Simulation summary

r2SCAN meta-GGA run on cubic BAs (F-43m, #216), point defect C_B, neutral, 1 unpaired electron (remark: rough, as its electronic state depends on the k-points; sensitive to a small gap between the defect's levels) finished: spring constant for stretching between carbon and the closest arsenic atom = 6.0 eV/Å², k_stretch(C–As) for the 2nd–4th closest As atoms to C = 4.2 eV/Å²